PET-OMat-S (machine-learned potential) gives NaCuMgTe2 (P-4m2) a formation energy from the elements of -0.49 eV/atom.
SevenNet-0 (machine-learned potential) gives Al2CuNi (Cm) a Voigt–Reuss–Hill shear modulus of 31.34 GPa, a Hill-averaged Young's modulus of 87.30 GPa, a Poisson's ratio from the Hill-averaged bulk and shear moduli of 0.393, a speed of sound (longitudinal, polycrystalline) of 5.578 km s⁻¹, a S-wave velocity of the polycrystalline material of 2.342 km s⁻¹ and a Debye temperature ΘD from the average sound velocity of 337.1 K.